| formula | space group | case | functional | remark | result |
|---|---|---|---|---|---|
| Ag2Te2Se | C2/m, No. 12 | under biaxial strain of -4.5% in the (001) plane, other dimensions fixed | DFT (r2SCAN) | - | mean distance to the nearest neighbour 2.692 Å; shortest distance from Te to its first shell of neighbours 2.652 Å; longest distance from Te to its first shell of neighbours 2.798 Å |
| Sn2Si5 (tin silicide) | R3m, No. 160 | lattice parameters set to Ge2Si5 values | DFT (PBEsol) | - | mean distance to the nearest neighbour 2.324 Å; mean distance from the Sn site to its 4 nearest neighbours 2.467 Å |
| Ag2MnSiS4 | I-42m | spins up-up-down | DFT (PBEsol) | - | mean distance to the nearest neighbour 2.263 Å |
| Ba2AgAu4Sb3 (barium silver gold antimonide) | P-4m2, No. 115 | +2.25% axial strain along [110] at fixed cross-section | DFT (r2SCAN) | - | mean distance to the nearest neighbour 2.950 Å; shortest distance from Ag to its first shell of neighbours 2.806 Å; longest distance from Ag to its first shell of neighbours 2.806 Å |
| SnIn6Te10 (tin indium telluride) | R-3m, No. 166 | lattice parameters set to SnSb6Te10 values | r2SCAN+D3(BJ) | - | mean distance to the nearest neighbour 2.956 Å; mean distance from the In site to its 6 nearest neighbours 3.037 Å |
| Sc6TaO12 | R-3 | on the lattice of Gd6TaO12 | DFT (PBEsol) | - | mean distance to the nearest neighbour 2.117 Å; mean distance from the Sc site to its 7 nearest neighbours 2.373 Å |
| Pb2GeS3 | Amm2, No. 38 | lattice parameters set to Pb2SnS3 values | DFT (r2SCAN) | - | mean distance to the nearest neighbour 2.569 Å; mean distance from the Ge site to its first shell of neighbours 2.318 Å |
| WVSSe2Te | P3m1, No. 156 | lattice parameters set to WMoSSe2Te values | rev-vdW-DF2 | - | mean distance to the nearest neighbour 2.541 Å; mean distance from the V site to its 6 nearest neighbours 2.449 Å |
| Ba2IrO4 (barium iridium oxide) | I4/mmm, No. 139 | lattice parameters set to Sr2IrO4 values | DFT (r2SCAN) | - | mean distance to the nearest neighbour 2.116 Å; mean distance from the Ba site to its 9 nearest neighbours 2.705 Å |
| La-Ni-Al compound LaNiAl | C2/m, No. 12 | +1.12% shear, axes [010] and [100] | DFT (r2SCAN) | - | mean distance to the nearest neighbour 2.524 Å; shortest distance from Ni to its first shell of neighbours 2.461 Å; longest distance from Ni to its first shell of neighbours 2.805 Å |
| LaNiSnSi | Cmcm | +5.4% shear strain between [100] and [010] | DFT (r2SCAN) | - | mean distance to the nearest neighbour 2.593 Å; shortest distance from Si to its first shell of neighbours 2.360 Å; longest distance from Si to its first shell of neighbours 2.389 Å |
| SrCaHf2O6 | Pmn21 | - | DFT (r2SCAN) | doubtful | mean distance to the nearest neighbour 2.144 Å; lattice constant a 8.047 Å; lattice constant b 5.758 Å; mean distance from the Hf site to its 6 nearest neighbours 2.075 Å |
| Ti2Ta2Nb2C3 | C2/m | +1.5% uniaxial strain along [100], other dimensions held | DFT (r2SCAN) | - | mean distance to the nearest neighbour 2.156 Å; shortest distance from C to its first shell of neighbours 2.149 Å; longest distance from C to its first shell of neighbours 2.213 Å |
| Mo-W-Al compound Mo5W4Al | P4/mmm, No. 123 | lattice parameters set to Ta5W4Al values | DFT (r2SCAN) | - | mean distance to the nearest neighbour 2.767 Å; mean distance from the Mo site to its first shell of neighbours 2.957 Å |
| Nb-Pb compound Nb5Pb | Cmmm, No. 65 | +3.6% shear, axes [001] and [100] | DFT (r2SCAN) | - | mean distance to the nearest neighbour 2.833 Å; shortest distance from Pb to its first shell of neighbours 2.870 Å; longest distance from Pb to its first shell of neighbours 3.498 Å |
| Ca-Y-Al compound CaY3Al8 | R3m, No. 160 | under biaxial strain of -3% in the (0001) plane, other dimensions fixed | DFT (r2SCAN) | - | mean distance to the nearest neighbour 2.864 Å; shortest distance from Al to its first shell of neighbours 2.696 Å; longest distance from Al to its first shell of neighbours 2.770 Å |
| 2H-Si | - | +0.75% shear, axes [0001] and [1-100] | hybrid DFT (HSE06) | - | mean distance to the nearest neighbour 2.349 Å; shortest distance from Si to its first shell of neighbours 2.348 Å; longest distance from Si to its first shell of neighbours 2.369 Å |
| Ru2IrO6 (ruthenium iridium oxide) | P-3m1, No. 164 | under biaxial strain of +1.6% in the (0001) plane, other dimensions fixed | DFT (r2SCAN) | - | mean distance to the nearest neighbour 2.077 Å; shortest distance from Ru to its first shell of neighbours 2.074 Å; longest distance from Ru to its first shell of neighbours 2.138 Å |
| ordered Hf0.75Ti0.25SSe | P-3m1, No. 164 | under biaxial strain of +1.5% in the (0001) plane, other dimensions fixed | r2SCAN+D3(BJ) | - | mean distance to the nearest neighbour 2.584 Å; shortest distance from Se to its first shell of neighbours 2.582 Å; longest distance from Se to its first shell of neighbours 2.651 Å |
| Zr5TaSi4 (zirconium tantalum silicide) | P4/m, No. 83 | under biaxial strain of +2.4% in the (001) plane, other dimensions fixed | DFT (r2SCAN) | - | mean distance to the nearest neighbour 2.671 Å; shortest distance from Si to its first shell of neighbours 2.499 Å; longest distance from Si to its first shell of neighbours 2.891 Å |
| Fe-Pd-Ni compound Fe2Pd3Ni3 | Pmmm, No. 47 | under biaxial strain of -3% in the (001) plane, other dimensions fixed | DFT (PBEsol) | - | mean distance to the nearest neighbour 2.500 Å; shortest distance from Fe to its first shell of neighbours 2.488 Å; longest distance from Fe to its first shell of neighbours 2.626 Å |
| TaWMoS6 | Cm | +2% biaxial strain in the (001) plane, other dimensions held | r2SCAN+D3(BJ) | - | mean distance to the nearest neighbour 2.418 Å; shortest distance from Ta to its first shell of neighbours 2.451 Å; longest distance from Ta to its first shell of neighbours 2.459 Å |
| Ti2MoSi2 (titanium molybdenum silicide) | P4/mbm, No. 127 | lattice parameters set to V2MoSi2 values | DFT (r2SCAN) | - | mean distance to the nearest neighbour 2.407 Å; mean distance from the Ti site to its 6 nearest neighbours 2.503 Å |
| C24H56BiI9N4 | P-1, No. 2 | +3% axial strain along [010] at fixed cross-section | hybrid DFT (HSE06) | - | mean distance to the nearest neighbour 1.271 Å; shortest distance from C to its first shell of neighbours 1.089 Å; longest distance from C to its first shell of neighbours 1.097 Å |
| ordered GaTa0.25Nb0.75O4 | C2, No. 5 | -3.6% axial strain along [001] at fixed cross-section | hybrid DFT (HSE06) | - | mean distance to the nearest neighbour 1.895 Å; shortest distance from Nb to its first shell of neighbours 1.873 Å; longest distance from Nb to its first shell of neighbours 2.140 Å |
| Y-Ni-Al-Sn compound YNiAl4Sn2 | R-3m, No. 166 | lattice parameters set to YNiAl4Ge2 values | DFT (r2SCAN) | - | mean distance to the nearest neighbour 2.472 Å; mean distance from the Sn site to its 7 nearest neighbours 2.772 Å |
| FeAg2CuO4 | P2/m | +4.5% shear strain between [010] and [001] | DFT (PBEsol) | - | mean distance to the nearest neighbour 1.937 Å; shortest distance from O to its first shell of neighbours 1.867 Å; longest distance from O to its first shell of neighbours 2.144 Å |
| In2Al3As4Sb | Imm2 | on the lattice of Ga2Al3As4Sb | DFT (r2SCAN) | - | mean distance to the nearest neighbour 2.459 Å; mean distance from the In site to its 4 nearest neighbours 2.594 Å |
| Sc-Au-In compound Sc2AuIn3 | P3m1, No. 156 | - | DFT (PBEsol) | - | mean distance to the nearest neighbour 2.827 Å; lattice constant a 4.618 Å; lattice constant c 7.046 Å; mean distance from the In site to its first shell of neighbours 3.003 Å |
| Cr5Te4 (chromium telluride) | I4/m, No. 87 | lattice parameters set to Ti5Te4 values | DFT (PBEsol) | doubtful | mean distance to the nearest neighbour 2.684 Å; mean distance from the Cr site to its first shell of neighbours 2.714 Å |
| Rh-Co-Ir compound RhCo2Ir9 | P4/mmm, No. 123 | lattice parameters set to RhCo2Ni9 values | DFT (PBEsol) | - | mean distance to the nearest neighbour 2.455 Å; mean distance from the Ir site to its 12 nearest neighbours 2.474 Å |
| Pt5PdCo6 | Immm | +2.4% biaxial strain in the (001) plane, other dimensions held | DFT (PBEsol) | - | mean distance to the nearest neighbour 2.650 Å; shortest distance from Pd to its first shell of neighbours 2.659 Å; longest distance from Pd to its first shell of neighbours 2.688 Å |